DFT results

| crystal | space group | functional | result |
|---|---|---|---|
| Sr₂CaBiN (strontium calcium bismuth nitride) | P4/mmm, #123 | r2SCAN+rVV10 | first moment of the normalized strontium partial phonon density of states 118 cm^-1; first moment of the normalized calcium partial phonon density of states 160 cm^-1; first moment of the normalized bismuth partial phonon density of states 67 cm^-1; first moment of the normalized nitrogen partial phonon density of states 338 cm^-1 |
| Hf₂CN | R3̄m, #166 | DFT (r2SCAN) | first moment of the normalized hafnium partial phonon density of states 150 cm^-1; first moment of the normalized carbon partial phonon density of states 598 cm^-1; first moment of the normalized nitrogen partial phonon density of states 473 cm^-1 |